NiHf2 in I4/mcm, (310) surface plane, NM calculation; r2SCAN meta-GGA; surface energy σ 2.1 J/m^2
Au2Rb6Se in Immm, (012) surface plane; r2SCAN+rVV10; surface energy σ 0.2 J/m^2